Simulation summary

When tetragonal ScTa$_{4}$Fe$_{5}$ [P4/mmm] is calculated with WC, the volume per atom is 14.1 Å^3/atom.
When Co3InSn2 [P4mm] is calculated with vdW-DF-C09 (remark: doubtful: it includes the strain energy of another functional's geometry), the enthalpy of formation is 0.18 eV atom⁻¹.
We ran LDA on CrMoP8 [C2] and found that its N(E) within ~0.2 eV of E$_{F}$ is 0.162 states/eV per atom.
We ran r²SCAN on orthorhombic MgGeS$_{3}$ [Pnma] and found that its directional harmonic mean hole mass ⟨1/m$_{h}$*⟩⁻¹ is 0.414 m_0 and its median of the energy distribution of optical transitions is 3.221 eV.
We ran GGA-PBEsol on orthorhombic RuCoNi$_{2}$ [Imm2] (+1.5% uniaxial strain along [001]) and found that its volume per atom is 11.3 Å^3/atom.
When rhombohedral MgSc$_{2}$O [R-3m] is calculated with BEEF-vdW, the N(E) within ~0.2 eV of E$_{F}$ is 0.679 states/eV per atom and the mean Fermi speed is 2.561 10⁵ m/s.
We ran AM05 on rhombohedral NiCu$_{2}$Mn$_{2}$O$_{6}$ [R3] (remark: doubtful: it includes the strain energy of another functional's geometry) and found that its enthalpy of formation is -1.12 eV atom⁻¹.
We ran r²SCAN on Si3NbHf2N6 [P3m1] and found that its N(E) within ~0.4 eV of E$_{F}$ is 0.223 states/eV per atom.
When ilmenite-type LiNbO3 [R-3] is calculated with PBEsol+DMFT, the largest long-lived d-shell local moment in the paramagnetic state is 0.049 μ_B and the instantaneous d-shell moment (maximum over sites) is 1.365 μ_B.
We ran GGA-PBEsol on monoclinic MgMn$_{2}$Hg$_{2}$Te$_{5}$ [Cm] and found that its net spin moment is 1.00 Bohr magnetons per atom.
When rhombohedral Sn$_{3}$Te$_{4}$ [R-3m] (on the lattice of Pt3Te4) is calculated with r2SCAN+rVV10, the computed energy band gap is 0.00 eV.
When MnRh2Ga [I4/mmm] is calculated with r²SCAN, the crystal density is 10.02 g/cm3, the average distance from each atom to its closest neighbor is 2.610 Å, the length of lattice vector a is 4.262 Å, the c is 6.027 Å and the average Mn-site bond length (12 nearest neighbors) is 2.745 Å.
We ran SevenNet-l3i5 (machine-learned potential) on AuIn3P2Te2 [P-4m2] and found that its lowest Γ-point phonon frequency excluding acoustic modes (imaginary reported as negative) is 18.27 cm⁻¹.
We ran r²SCAN on tetragonal Sc$_{5}$Ag$_{4}$Al [P4/mmm] (+1.5% biaxial strain in the (100) plane) and found that its N(E) within ~0.2 eV of E$_{F}$ is 0.650 states/eV per atom, its E$_{strain}$ is 2.038 meV/atom and its direction-averaged in-plane stress σ$_{ip}$ (positive for tension) is 1.255 GPa.
When orthorhombic CaZnO$_{2}$ [Pmmn] (+2.4% biaxial strain in the (001) plane, other dimensions held) is calculated with rigid-ion Morse (force field), the E$_{strain}$ is 12.02 meV/atom and the direction-averaged in-plane stress σ$_{ip}$ (positive for tension) is 6.598 GPa.
We ran r²SCAN on CrWB8 [Pmn21] (at 12 GPa) and found that its length of lattice vector a is 2.878 Å, its b-axis lattice constant is 11.13 Å, its c is 4.785 Å, its crystal density is 6.985 g/cm3, its average distance from each atom to its closest neighbor is 1.812 Å and its minimum distance from B to its nearest neighbors is 1.699 Å.
When trigonal Sn$_{2}$GeSeTe$_{2}$ [P3m1] is calculated with GGA-PBEsol (remark: doubtful: the gap is so narrow that the bands may be inverted), the m$_{e}$* is 0.15 m_0.
We ran GGA-PBEsol on hexagonal Fe$_{3}$InSn$_{2}$ [P6/mmm] (remark: not the ground state; without LO-TO splitting) and found that its highest phonon wavenumber at q = 0 (without LO–TO splitting) is 271 cm⁻¹.
We ran rSCAN on rhombohedral Sr$_{2}$BiSbO$_{6}$ [R-3] (at 12 GPa) and found that its computed lowest direct bandgap is 3.582 eV.
When orthorhombic Hg$_{2}$Cd$_{3}$S$_{3}$Se$_{2}$ [Imm2] is calculated with MACE-MPA-0 (machine-learned potential), the volume per atom is 28.2 Å^3/atom.
When In2SnAs [P63/mmc] is calculated with r²SCAN, the N(E) within ~0.2 eV of E$_{F}$ is 0.394 states/eV per atom.
When monoclinic Ag$_{2}$CdSiS$_{2}$Se$_{2}$ [C2] (+0.8% uniaxial strain along [010]) is calculated with r2SCAN+D3(BJ), the m$_{e}$* is 0.17 m_0.
We ran GGA-PBEsol on hexagonal TiCr$_{2}$AlC$_{2}$ [P6$_{3}$/mmc] and found that its N(E) within ~0.4 eV of E$_{F}$ is 0.673 states/eV per atom, its spin polarisation near the Fermi level is 15.03 %, its Voigt–Reuss–Hill shear modulus is 138.3 GPa, its Young's modulus (Voigt–Reuss–Hill average) is 331.1 GPa, its elastic constant C$_{11}$ is 348.3 GPa and its elastic constant C$_{12}$ is 44.59 GPa. Experiment gives it a shear modulus of 133 GPa (ceramic) and a Young's modulus of 315 GPa (ceramic).
When rhombohedral Cs$_{3}$K$_{2}$AgSb$_{2}$ [R-3m] (-3.6% biaxial strain in the (10-10) plane) is calculated with GGA-PBEsol, the volume per atom is 38.2 Å^3/atom.
We ran GGA-PBEsol on tetragonal BaMg$_{4}$GeSi$_{2}$ [P4/mmm] and found that its elastic constant C$_{33}$ is 103.5 GPa, its elastic constant C$_{44}$ is 47.46 GPa, its Hill-averaged Poisson ratio is 0.183, its longitudinal wave velocity of the polycrystalline aggregate is 5.769 km s⁻¹, its aggregate shear-wave velocity V$_{S}$ is 3.594 km s⁻¹ and its Θ$_{D}$ (elastic) is 417.5 K.
We ran N12 on chalcopyrite ZnSiP$_{2}$ (-2.4% biaxial strain in the (110) plane, other dimensions held) and found that its m$_{e}$* is 0.35 m_0. In experiments on unstrained ZnSiP2 (I-42d), the electron mass is 0.4 m_e (single crystal).
When tetragonal CrSe [I-4m2] is calculated with GGA-PBEsol, the crystal density is 5.450 g/cm3, the average distance from each atom to its closest neighbor is 2.475 Å, the length of lattice vector a is 4.563 Å, the c is 3.833 Å and the average Se-site bond length (4 nearest neighbors) is 2.475 Å. As measured, CrSe (hexagonal, P63/mmc) has a density of 6.1 g/cm³ (298 K).
When Cu2Al9 [P21/c] (+4.5% shear strain between [010] and [100]) is calculated with GGA-PBEsol (remark: doubtful), the E$_{strain}$ is 3.174 meV/atom.
When tetragonal Mn$_{5}$Ga$_{2}$Ge [I-4m2] is calculated with GGA-PBEsol (remark: not the ground state), the crystal density is 8.291 g/cm3, the average distance from each atom to its closest neighbor is 2.541 Å, the length of lattice vector a is 3.713 Å, the c is 14.14 Å and the average Ge-site bond length (12 nearest neighbors) is 2.575 Å.
We ran HSE06 on trigonal Rb$_{3}$BiAs$_{6}$Se$_{12}$ [P-3] and found that its m$_{e}$* is 0.36 m_0.
When AlP [F-43m] (on the lattice of AlAs) is calculated with B3LYP, the computed energy band gap is 3.20 eV. Measurements on unstrained AlP (zincblende, F-43m) find a band gap of 2.45 eV (298 K, indirect).
When orthorhombic Ga$_{7}$N$_{3}$As$_{3}$Sb [Imm2] (-1% uniaxial strain along [100]) is calculated with r²SCAN, the length of lattice vector a is 3.630 Å, the b-axis lattice constant is 3.733 Å, the c is 36.94 Å, the crystal density is 5.815 g/cm3, the average distance from each atom to its closest neighbor is 2.212 Å and the minimum distance from As to its nearest neighbors is 2.372 Å.